Relaxed structures from a DFT study of Zn at the coincidence interface of Ru(0001) with Ta-terminated WC-type TaN(0001)

They can include metastable forms and reference structures, such as a clean host or a free molecule. Learned potentials proposed many of the starting structures, and made any amorphous part.

A periodic cell (N39Ru95Ta52Zn), relaxed in r2SCAN with the first 42 atoms held:
187
Lattice="10.8172 0 0 -5.4086 9.368 0 -5.4086 3.1227 23.8692" pbc="T T T"
Ru -0.046 1.542 0.071
Ru 8.016 1.461 0.108
Ru 2.66 1.69 0.108
Ru -1.348 3.868 0.1
Ru 1.404 4 0.096
Ru -2.651 6.147 0.096
Ru -0.004 6.244 0.089
Ru 5.537 6.213 0.108
Ru 2.725 6.268 0.1
Ru -4.056 8.632 0.071
Ru -1.39 8.596 0.1
Ru 1.235 8.585 0.096
Ru 4.089 8.559 0.071
Ru 5.303 1.584 0.248
Ru 6.787 3.802 0.248
Ru 4.124 3.978 0.248
N 0.848 2.87 20.222
N -6.237 6.509 20.219
N -3.352 7.193 20.222
N 2.492 8.669 20.222
N -5.413 9.367 20.196
N -2.526 10.082 20.219
N -7.475 11.509 20.219
N 3.747 3.616 20.254
N -4.156 4.309 20.254
N -1.231 5.017 20.259
N 1.672 5.795 20.259
N -0.453 7.92 20.259
N 0.396 10.807 20.254
Ta 5.404 3.121 21.706
Ta -2.441 3.787 21.707
Ta 0.52 4.522 21.709
Ta 3.342 5.363 21.707
Ta -4.619 5.99 21.709
Ta -1.757 6.651 21.709
Ta 1.225 7.559 21.709
Ta -6.657 8.221 21.673
Ta -3.798 8.862 21.673
Ta -0.914 9.583 21.707
Ta -8.734 10.367 21.709
Ta -5.783 11.017 21.673
Ta -2.886 11.743 21.709
Ru -1.381 2.307 2.249
Ru -0.005 4.68 2.22
Ru -1.359 7.031 2.222
Ru 1.354 7.028 2.218
Ru -5.411 9.368 2.234
Ru 6.751 2.299 2.322
Ru 1.319 2.352 2.261
Ru 4.019 2.372 2.324
Ru -2.694 4.665 2.268
Ru 2.711 4.705 2.269
Ru 5.446 4.702 2.321
Ru 4.096 7.023 2.261
Ru -4.038 7.05 2.261
Ru 2.709 9.337 2.261
Ru -2.726 9.409 2.253
Ru -0.026 9.367 2.271
Ru -0.003 6.248 4.344
Ru 8.113 1.544 4.382
Ru -0.011 1.563 4.367
Ru 2.685 1.572 4.385
Ru 5.396 1.559 4.411
Ru -1.355 3.897 4.362
Ru 1.343 3.91 4.361
Ru 4.058 3.917 4.417
Ru 6.768 3.896 4.406
Ru -2.696 6.251 4.361
Ru 2.709 6.252 4.364
Ru 5.425 6.261 4.381
Ru -4.053 8.602 4.38
Ru -1.361 8.594 4.37
Ru 1.348 8.58 4.368
Ru 4.061 8.584 4.371
Ru -1.366 2.337 6.535
Ru 1.335 2.345 6.535
Ru 6.765 2.343 6.547
Ru -2.71 4.703 6.525
Ru -0.017 4.682 6.505
Ru 2.694 4.675 6.521
Ru 5.411 4.692 6.535
Ru -4.042 7.046 6.53
Ru -1.349 7.048 6.511
Ru 1.366 7.022 6.502
Ru 4.069 7.022 6.534
Ru -5.403 9.376 6.523
Ru -2.707 9.387 6.544
Ru 0.017 9.369 6.535
Ru 2.708 9.361 6.534
Ru 4.051 2.347 6.555
Ru -1.396 3.902 8.62
Ru 1.309 3.893 8.617
Ru 2.737 6.207 8.601
Ru -2.696 6.298 8.63
Ru 0.006 6.253 8.581
Ru 5.444 6.267 8.624
Ru -1.332 8.633 8.627
Ru 1.4 8.557 8.64
Ru 4.091 8.574 8.615
Ru 8.109 1.535 8.661
Ru -0.025 1.557 8.651
Ru 2.679 1.59 8.667
Ru 5.422 1.564 8.664
Ru 4.055 3.909 8.681
Ru 6.754 3.919 8.661
Ru -4.056 8.618 8.671
Ru -0.113 4.724 10.673
Ru 1.397 6.893 10.694
Ru -1.243 7.119 10.684
Ru -1.433 2.347 10.805
Ru 1.226 2.397 10.817
Ru 4.112 2.356 10.822
Ru 6.736 2.377 10.818
Ru 2.638 4.551 10.794
Ru 5.428 4.62 10.838
Ru -2.758 4.771 10.761
Zn 4.133 6.918 10.768
Ru 2.741 9.258 10.843
Ru -5.391 9.393 10.844
Ru 0.112 9.371 10.77
Ru -2.655 9.453 10.817
Ru -3.916 7.122 10.877
Ta 2.516 2.36 13.074
Ta 5.39 3.122 13.1
Ta -2.439 3.789 13.071
Ta 0.519 4.53 13.079
Ta 3.336 5.376 13.071
Ta -4.621 5.972 13.08
Ta -1.76 6.635 13.084
Ta 1.207 7.561 13.08
Ta -6.667 8.224 13.09
Ta -3.799 8.851 13.096
Ta -0.92 9.573 13.075
Ta 2.076 10.367 13.07
Ta -5.778 11.018 13.087
N 3.738 3.615 14.53
N -4.16 4.303 14.536
N -1.23 5.016 14.533
N 1.662 5.796 14.527
N -0.459 7.91 14.533
N 2.493 8.672 14.55
N 0.392 10.803 14.534
N -2.065 2.14 14.557
N 0.848 2.864 14.556
N 4.581 6.503 14.571
N -3.354 7.186 14.564
N -5.42 9.36 14.569
N -2.528 10.072 14.563
Ta 2.493 2.403 15.955
Ta 5.401 3.118 15.957
Ta -2.494 3.829 15.953
Ta 0.418 4.563 15.951
Ta 3.325 5.292 15.953
Ta -4.579 5.994 15.959
Ta -1.672 6.712 15.955
Ta 1.234 7.448 15.953
Ta -6.667 8.165 15.957
Ta -3.754 8.878 15.963
Ta -0.85 9.602 15.954
Ta 2.067 10.326 15.954
Ta -5.825 11.045 15.959
N 0.834 2.887 17.39
N 3.741 3.607 17.393
N -4.161 4.314 17.394
N -1.247 5.036 17.394
N 1.659 5.769 17.392
N -6.245 6.482 17.391
N -3.331 7.192 17.392
N -0.428 7.92 17.394
N 2.481 8.647 17.389
N -5.416 9.364 17.387
N -2.502 10.087 17.391
N 0.403 10.805 17.393
N -7.496 11.525 17.389
Ta 5.404 3.12 18.833
Ta -2.494 3.833 18.829
Ta 0.42 4.566 18.833
Ta 3.325 5.292 18.829
Ta -4.578 5.996 18.827
Ta -1.669 6.713 18.834
Ta 1.235 7.449 18.833
Ta -6.665 8.168 18.814
Ta -3.751 8.88 18.815
Ta -0.847 9.603 18.829
Ta -8.749 10.326 18.826
Ta -5.825 11.048 18.814
Ta -2.914 11.774 18.826

A periodic cell (N39Ru95Ta52Zn), relaxed in r2SCAN with the first 42 atoms held:
187
Lattice="10.8172 0 0 -5.4086 9.368 0 -5.4086 3.1227 23.8692" pbc="T T T"
Ru -0.046 1.542 0.071
Ru 8.016 1.461 0.108
Ru 2.66 1.69 0.108
Ru -1.348 3.868 0.1
Ru 1.404 4 0.096
Ru -2.651 6.147 0.096
Ru -0.004 6.244 0.089
Ru 5.537 6.213 0.108
Ru 2.725 6.268 0.1
Ru -4.056 8.632 0.071
Ru -1.39 8.596 0.1
Ru 1.235 8.585 0.096
Ru 4.089 8.559 0.071
Ru 5.303 1.584 0.248
Ru 6.787 3.802 0.248
Ru 4.124 3.978 0.248
N 0.848 2.87 20.222
N -6.237 6.509 20.219
N -3.352 7.193 20.222
N 2.492 8.669 20.222
N -5.413 9.367 20.196
N -2.526 10.082 20.219
N -7.475 11.509 20.219
N 3.747 3.616 20.254
N -4.156 4.309 20.254
N -1.231 5.017 20.259
N 1.672 5.795 20.259
N -0.453 7.92 20.259
N 0.396 10.807 20.254
Ta 5.404 3.121 21.706
Ta -2.441 3.787 21.707
Ta 0.52 4.522 21.709
Ta 3.342 5.363 21.707
Ta -4.619 5.99 21.709
Ta -1.757 6.651 21.709
Ta 1.225 7.559 21.709
Ta -6.657 8.221 21.673
Ta -3.798 8.862 21.673
Ta -0.914 9.583 21.707
Ta -8.734 10.367 21.709
Ta -5.783 11.017 21.673
Ta -2.886 11.743 21.709
Ru -0.005 4.677 2.219
Ru -1.36 7.028 2.219
Ru 1.353 7.026 2.219
Ru -2.727 9.407 2.25
Ru -1.382 2.305 2.251
Ru 1.318 2.349 2.257
Ru 6.751 2.296 2.322
Ru 4.017 2.368 2.322
Ru -2.697 4.663 2.271
Ru 2.711 4.702 2.271
Ru 5.446 4.701 2.323
Ru -4.039 7.046 2.258
Ru 4.096 7.021 2.25
Ru 2.708 9.337 2.258
Ru -5.413 9.366 2.25
Ru -0.026 9.366 2.27
Ru -0.004 6.242 4.341
Ru 8.11 1.539 4.39
Ru -0.014 1.559 4.37
Ru 2.682 1.569 4.39
Ru 5.394 1.556 4.411
Ru -1.358 3.894 4.362
Ru 1.343 3.907 4.359
Ru 4.056 3.913 4.411
Ru 6.765 3.893 4.412
Ru -2.701 6.246 4.359
Ru 2.708 6.245 4.362
Ru 5.421 6.255 4.391
Ru -4.056 8.595 4.37
Ru -1.361 8.59 4.361
Ru 1.346 8.577 4.359
Ru 4.058 8.577 4.37
Ru -1.37 2.336 6.528
Ru 1.336 2.34 6.529
Ru -2.714 4.694 6.527
Ru -0.021 4.672 6.502
Ru 2.693 4.671 6.528
Ru -4.054 7.036 6.529
Ru -1.355 7.045 6.502
Ru 1.366 7.014 6.503
Ru 4.064 7.013 6.528
Ru -5.413 9.366 6.532
Ru -2.704 9.381 6.527
Ru 0.009 9.366 6.527
Ru 2.707 9.356 6.529
Ru 4.044 2.335 6.555
Ru 6.766 2.335 6.553
Ru 5.405 4.693 6.553
Ru -0.036 1.548 8.628
Ru -1.4 3.895 8.619
Ru 1.309 3.886 8.62
Ru -0.004 6.242 8.565
Ru 2.729 6.207 8.619
Ru -2.7 6.286 8.618
Ru -4.053 8.619 8.627
Ru -1.338 8.627 8.619
Ru 1.381 8.557 8.618
Ru 4.078 8.563 8.626
Ru 8.115 1.528 8.684
Ru 2.67 1.568 8.684
Ru 5.414 1.558 8.665
Ru 4.048 3.894 8.665
Ru 6.754 3.909 8.664
Ru 5.428 6.264 8.684
Ru -0.119 4.727 10.67
Ru 1.366 6.901 10.669
Ru -1.258 7.099 10.668
Ru -1.454 2.386 10.848
Ru 1.258 2.387 10.807
Ru 4.084 2.354 10.814
Ru 6.728 2.359 10.815
Ru 2.648 4.59 10.776
Ru 5.404 4.647 10.815
Ru -2.759 4.775 10.775
Ru -3.972 7.078 10.805
Ru 2.706 9.261 10.807
Zn -5.411 9.365 10.829
Ru 0.104 9.362 10.778
Ru 4.063 6.915 10.851
Ru -2.617 9.428 10.851
Ta 2.518 2.361 13.071
Ta 5.405 3.122 13.095
Ta -2.439 3.795 13.078
Ta 0.533 4.526 13.075
Ta 3.335 5.358 13.079
Ta -4.628 6.001 13.071
Ta -1.761 6.639 13.074
Ta 1.217 7.568 13.074
Ta -6.654 8.223 13.1
Ta -3.802 8.863 13.099
Ta -0.906 9.58 13.079
Ta 2.098 10.37 13.07
Ta -5.782 11.014 13.099
N 3.746 3.613 14.531
N -4.157 4.313 14.531
N -1.226 5.022 14.526
N 1.666 5.797 14.527
N -0.451 7.914 14.526
N 0.4 10.807 14.531
N -2.059 2.145 14.559
N 0.847 2.867 14.557
N 4.573 6.514 14.559
N -3.354 7.196 14.557
N 2.496 8.669 14.558
N -5.412 9.367 14.597
N -2.527 10.073 14.558
Ta 0.421 4.567 15.95
Ta -1.669 6.715 15.95
Ta 2.495 2.406 15.956
Ta 5.405 3.121 15.955
Ta -2.494 3.834 15.954
Ta 3.328 5.293 15.954
Ta -4.578 5.999 15.956
Ta 1.236 7.45 15.95
Ta -6.664 8.171 15.966
Ta -3.751 8.881 15.966
Ta -0.846 9.605 15.954
Ta 2.071 10.328 15.956
Ta -5.823 11.049 15.966
N 0.836 2.89 17.391
N 3.743 3.609 17.392
N -4.16 4.317 17.392
N -1.245 5.039 17.392
N 1.66 5.772 17.392
N -6.243 6.484 17.391
N -3.329 7.194 17.391
N -0.427 7.922 17.392
N 2.481 8.649 17.391
N -5.413 9.367 17.392
N -2.5 10.089 17.391
N 0.405 10.807 17.392
N -7.494 11.528 17.39
Ta 5.405 3.121 18.833
Ta -2.493 3.835 18.829
Ta 0.421 4.567 18.833
Ta 3.327 5.293 18.829
Ta -4.577 5.997 18.826
Ta -1.668 6.714 18.832
Ta 1.236 7.45 18.833
Ta -6.664 8.169 18.816
Ta -3.749 8.882 18.816
Ta -0.846 9.604 18.829
Ta -8.748 10.327 18.826
Ta -5.824 11.05 18.816
Ta -2.913 11.775 18.826

A periodic cell (N39Ru95Ta52Zn), relaxed in r2SCAN with the first 42 atoms held:
187
Lattice="10.8172 0 0 -5.4086 9.368 0 -5.4086 3.1227 23.8692" pbc="T T T"
Ru -0.046 1.542 0.071
Ru 8.016 1.461 0.108
Ru 2.66 1.69 0.108
Ru -1.348 3.868 0.1
Ru 1.404 4 0.096
Ru -2.651 6.147 0.096
Ru -0.004 6.244 0.089
Ru 5.537 6.213 0.108
Ru 2.725 6.268 0.1
Ru -4.056 8.632 0.071
Ru -1.39 8.596 0.1
Ru 1.235 8.585 0.096
Ru 4.089 8.559 0.071
Ru 5.303 1.584 0.248
Ru 6.787 3.802 0.248
Ru 4.124 3.978 0.248
N 0.848 2.87 20.222
N -6.237 6.509 20.219
N -3.352 7.193 20.222
N 2.492 8.669 20.222
N -5.413 9.367 20.196
N -2.526 10.082 20.219
N -7.475 11.509 20.219
N 3.747 3.616 20.254
N -4.156 4.309 20.254
N -1.231 5.017 20.259
N 1.672 5.795 20.259
N -0.453 7.92 20.259
N 0.396 10.807 20.254
Ta 5.404 3.121 21.706
Ta -2.441 3.787 21.707
Ta 0.52 4.522 21.709
Ta 3.342 5.363 21.707
Ta -4.619 5.99 21.709
Ta -1.757 6.651 21.709
Ta 1.225 7.559 21.709
Ta -6.657 8.221 21.673
Ta -3.798 8.862 21.673
Ta -0.914 9.583 21.707
Ta -8.734 10.367 21.709
Ta -5.783 11.017 21.673
Ta -2.886 11.743 21.709
Ru -1.381 2.304 2.249
Ru -0.006 4.678 2.224
Ru -1.356 7.028 2.225
Ru 1.354 7.023 2.225
Ru 4.098 7.02 2.249
Ru -5.412 9.366 2.239
Ru -2.726 9.406 2.249
Ru 1.318 2.348 2.26
Ru 6.751 2.297 2.323
Ru 4.02 2.368 2.323
Ru -2.695 4.663 2.279
Ru 2.712 4.701 2.279
Ru 5.447 4.697 2.324
Ru -4.037 7.046 2.261
Ru 2.71 9.335 2.261
Ru -0.025 9.365 2.279
Ru 8.114 1.538 4.383
Ru -0.013 1.555 4.373
Ru 2.684 1.566 4.383
Ru 5.396 1.552 4.413
Ru -1.358 3.883 4.361
Ru 1.347 3.901 4.362
Ru 4.055 3.913 4.414
Ru 6.77 3.892 4.414
Ru -2.703 6.245 4.361
Ru -0.001 6.241 4.363
Ru 2.719 6.247 4.361
Ru 5.423 6.255 4.384
Ru -4.056 8.596 4.373
Ru -1.366 8.595 4.36
Ru 1.351 8.579 4.361
Ru 4.064 8.576 4.373
Ru -1.366 2.327 6.534
Ru 1.339 2.337 6.543
Ru 4.048 2.335 6.547
Ru 6.767 2.333 6.546
Ru -2.702 4.691 6.535
Ru -0.011 4.666 6.461
Ru 2.694 4.678 6.536
Ru 5.41 4.689 6.546
Ru -4.05 7.034 6.543
Ru -1.359 7.039 6.462
Ru 1.37 7.02 6.461
Ru 4.072 7.016 6.534
Ru -5.41 9.365 6.539
Ru -2.707 9.381 6.535
Ru 0.007 9.358 6.536
Ru 2.71 9.354 6.543
Zn 0.003 6.241 8.503
Ru 1.327 3.885 8.634
Ru -2.703 6.27 8.633
Ru 1.377 8.568 8.635
Ru -0.027 1.548 8.664
Ru 8.111 1.525 8.667
Ru 2.677 1.574 8.666
Ru 5.42 1.554 8.665
Ru -1.402 3.863 8.65
Ru 4.049 3.89 8.664
Ru 6.757 3.91 8.664
Ru 2.762 6.216 8.652
Ru 5.439 6.256 8.666
Ru -4.051 8.611 8.664
Ru -1.357 8.644 8.652
Ru 4.078 8.565 8.663
Ru -0.119 4.778 10.661
Ru 1.33 6.866 10.665
Ru -1.203 7.072 10.662
Ru -1.437 2.326 10.825
Ru 4.1 2.344 10.821
Ru 1.259 2.379 10.821
Ru 6.733 2.373 10.821
Ru 2.676 4.591 10.776
Ru 5.393 4.638 10.821
Ru -2.764 4.749 10.776
Ru 4.114 6.955 10.826
Ru -3.973 7.082 10.819
Ru 2.716 9.263 10.822
Ru -5.409 9.364 10.85
Ru -2.672 9.443 10.826
Ru 0.09 9.381 10.78
Ta 2.52 2.368 13.076
Ta 5.404 3.123 13.095
Ta -2.439 3.797 13.079
Ta 0.52 4.501 13.059
Ta 3.33 5.36 13.079
Ta -4.625 5.997 13.075
Ta -1.778 6.662 13.059
Ta 1.242 7.571 13.06
Ta -6.656 8.221 13.094
Ta -3.801 8.863 13.094
Ta -0.904 9.578 13.08
Ta 2.091 10.368 13.076
Ta -5.783 11.015 13.094
N 3.746 3.615 14.533
N -4.157 4.311 14.533
N -1.229 5.026 14.517
N 1.663 5.794 14.518
N -0.449 7.914 14.517
N 0.398 10.807 14.533
N -2.063 2.144 14.562
N 0.849 2.867 14.558
N 4.575 6.511 14.562
N -3.357 7.194 14.558
N 2.494 8.672 14.559
N -5.413 9.367 14.582
N -2.526 10.076 14.562
Ta 0.419 4.569 15.945
Ta -1.668 6.715 15.945
Ta 1.235 7.449 15.946
Ta 2.495 2.406 15.956
Ta 5.404 3.121 15.956
Ta -2.494 3.835 15.953
Ta 3.327 5.293 15.953
Ta -4.578 5.999 15.956
Ta -6.665 8.169 15.963
Ta -3.751 8.882 15.963
Ta -0.847 9.604 15.953
Ta 2.07 10.328 15.957
Ta -5.824 11.049 15.963
N 0.835 2.891 17.39
N 3.743 3.609 17.393
N -4.16 4.317 17.393
N -1.245 5.04 17.389
N 1.659 5.772 17.389
N -6.244 6.483 17.391
N -3.328 7.194 17.39
N -0.427 7.921 17.39
N 2.481 8.648 17.39
N -5.413 9.367 17.39
N -2.5 10.089 17.391
N 0.404 10.807 17.393
N -7.495 11.528 17.391
Ta 5.404 3.121 18.833
Ta -2.493 3.835 18.828
Ta 0.42 4.567 18.831
Ta 3.326 5.293 18.828
Ta -4.577 5.997 18.826
Ta -1.668 6.714 18.831
Ta 1.235 7.45 18.831
Ta -6.665 8.169 18.815
Ta -3.75 8.882 18.815
Ta -0.846 9.604 18.828
Ta -8.749 10.327 18.826
Ta -5.824 11.05 18.815
Ta -2.913 11.775 18.826

A slab (N39Ru96Ta52Zn), relaxed in r2SCAN with the first 42 atoms held:
188
Lattice="10.8172 0 0 -5.4086 9.368 0 0 0 34.49" pbc="T T F"
N 2.883 0.714 13.628
N 8.751 2.142 13.628
N 0.848 2.871 13.631
N 4.58 6.51 13.628
N -3.352 7.194 13.631
N 2.492 8.67 13.631
N 5.404 9.367 13.605
N 5.805 1.44 13.663
N 3.747 3.616 13.663
N 6.661 4.31 13.663
N -1.231 5.018 13.668
N 1.672 5.795 13.668
N -0.453 7.921 13.668
Ta 4.495 0.215 15.116
Ta 7.492 1 15.118
Ta -0.374 1.65 15.082
Ta 2.523 2.375 15.118
Ta 5.404 3.122 15.115
Ta 8.376 3.787 15.116
Ta 0.52 4.523 15.118
Ta 3.342 5.363 15.116
Ta 6.198 5.991 15.118
Ta -1.757 6.651 15.118
Ta 1.225 7.56 15.118
Ta 4.16 8.221 15.082
Ta -3.798 8.863 15.082
Ru 4.09 2.314 17.349
Ru 6.762 2.387 17.349
Ru 5.362 4.665 17.349
Ru 2.726 0.024 17.378
Ru 1.235 2.34 17.374
Ru 9.427 2.351 17.378
Ru 2.607 4.584 17.386
Ru -2.748 4.813 17.386
Ru 4.06 6.991 17.378
Ru -4.005 7.124 17.374
Ru 0.128 9.337 17.386
Ru 2.757 9.27 17.374
Ru 5.404 9.367 17.368
Ru -0.106 4.707 17.526
Ru 1.378 6.925 17.526
Ru -1.285 7.102 17.526
Zn -0.003 6.245 4.532
Ta 4.568 0.257 6.497
Ta 7.479 0.964 6.506
Ta -0.418 1.683 6.5
Ta 2.498 2.405 6.506
Ta 5.404 3.122 6.506
Ta 8.304 3.83 6.497
Ta 0.428 4.511 6.507
Ta 3.342 5.279 6.497
Ta 6.237 5.998 6.506
Ta -1.721 6.737 6.507
Ta 1.281 7.486 6.508
Ta 4.153 8.167 6.5
Ta -3.747 8.884 6.5
N 10.813 0 7.963
N 2.908 0.726 7.965
N 5.817 1.444 7.97
N 8.728 2.159 7.965
N 0.831 2.871 7.97
N 3.745 3.604 7.97
N 6.652 4.319 7.97
N -1.258 5.036 7.957
N 1.67 5.763 7.957
N 4.577 6.482 7.965
N -3.344 7.208 7.971
N -0.424 7.936 7.957
N 2.5 8.656 7.971
Ta 4.571 0.239 9.364
Ta 7.482 0.961 9.366
Ta -0.42 1.681 9.358
Ta 2.494 2.404 9.365
Ta 5.405 3.122 9.37
Ta 8.319 3.842 9.364
Ta 0.413 4.568 9.363
Ta 3.324 5.286 9.364
Ta 6.238 6.002 9.366
Ta -1.664 6.722 9.363
Ta 1.24 7.444 9.363
Ta 4.156 8.166 9.358
Ta -3.748 8.887 9.358
N 10.813 -0.001 10.786
N 2.909 0.722 10.797
N 5.816 1.44 10.807
N 8.731 2.161 10.797
N 0.831 2.888 10.798
N 3.742 3.606 10.807
N 6.655 4.319 10.807
N -1.248 5.042 10.804
N 1.66 5.768 10.804
N 4.574 6.484 10.797
N -3.329 7.2 10.798
N -0.423 7.924 10.804
N 2.486 8.647 10.798
Ta 4.564 0.237 12.24
Ta 7.479 0.96 12.237
Ta -0.416 1.681 12.222
Ta 2.495 2.407 12.237
Ta 5.404 3.122 12.246
Ta 8.324 3.837 12.241
Ta 0.42 4.567 12.244
Ta 3.326 5.293 12.24
Ta 6.24 6 12.237
Ta -1.669 6.717 12.244
Ta 1.237 7.451 12.244
Ta 4.154 8.169 12.221
Ta -3.75 8.883 12.221
Ru 1.35 0.782 19.501
Ru 4.095 0.775 19.525
Ru 6.781 0.8 19.535
Ru 9.457 0.782 19.501
Ru -0.029 3.121 19.549
Ru 2.705 3.091 19.536
Ru 5.404 3.123 19.513
Ru 8.091 3.162 19.525
Ru 4.026 5.43 19.525
Ru 6.727 5.475 19.535
Ru -2.699 7.828 19.548
Ru 2.713 7.787 19.549
Ru 5.403 7.803 19.501
Ru 1.341 5.42 19.598
Ru -1.393 5.492 19.597
Ru 0.036 7.823 19.597
Ru 2.703 0.01 21.641
Ru 8.118 0 21.641
Ru 1.344 2.332 21.641
Ru 4.057 2.336 21.642
Ru 6.757 2.347 21.642
Ru 9.45 2.338 21.641
Ru 5.398 4.681 21.642
Ru 4.06 7.017 21.641
Ru 6.752 7.033 21.64
Ru 5.404 9.367 21.622
Ru 5.418 0.014 21.653
Ru -0.017 4.676 21.678
Ru 2.708 4.663 21.653
Ru 8.088 4.686 21.654
Ru -1.355 7.039 21.679
Ru 1.36 7.018 21.678
Ru 1.345 0.778 23.799
Ru 4.054 0.78 23.805
Ru 6.76 0.782 23.808
Ru 9.463 0.781 23.799
Ru -0.006 3.117 23.803
Ru 2.699 3.118 23.808
Ru 5.404 3.123 23.797
Ru 8.108 3.125 23.806
Ru -1.362 5.464 23.807
Ru 1.35 5.46 23.808
Ru 4.049 5.464 23.806
Ru 6.752 5.467 23.807
Ru -2.713 7.81 23.803
Ru -0.002 7.811 23.808
Ru 2.704 7.808 23.803
Ru 5.402 7.809 23.799
Ru 2.698 0.001 25.943
Ru 5.403 0.001 25.943
Ru 10.812 -0.001 25.944
Ru 1.345 2.34 25.942
Ru 4.052 2.343 25.943
Ru 6.753 2.342 25.943
Ru 9.458 2.339 25.943
Ru -0.006 4.682 25.946
Ru 2.701 4.683 25.943
Ru 5.404 4.681 25.942
Ru 8.106 4.682 25.943
Ru -1.359 7.027 25.946
Ru 1.349 7.025 25.946
Ru 4.053 7.025 25.943
Ru 6.755 7.028 25.942
Ru 2.701 9.366 25.942
Ru 1.348 0.781 27.988
Ru 4.054 0.784 27.989
Ru 6.755 0.78 27.99
Ru 9.46 0.78 27.988
Ru -0.007 3.123 27.987
Ru 2.699 3.124 27.99
Ru 5.404 3.122 27.991
Ru 8.105 3.122 27.989
Ru -1.359 5.465 27.987
Ru 1.348 5.462 27.987
Ru 4.054 5.461 27.989
Ru 6.758 5.463 27.99
Ru -2.708 7.808 27.987
Ru -0.002 7.808 27.987
Ru 2.7 7.805 27.987
Ru 5.405 7.805 27.988
